First-principles data

formula  system  theory  remark  ΔE‡ [eV]  Eb,rev referenced to the adsorbed products [eV]
H-passivated Si(001)-(2×1) with +1.5% biaxial in-plane strain  reaction H* + H* → H2(g) (recombinative desorption; both atoms leave one Si atom) with both atoms from the first of two neighbouring top atoms that aren't dimerised (SiH-H and SiH-H), 2.44 nm² supercell  RPBE//r2SCAN+rVV10  r2SCAN+rVV10 missed its lab check on barriers  1.85  0.07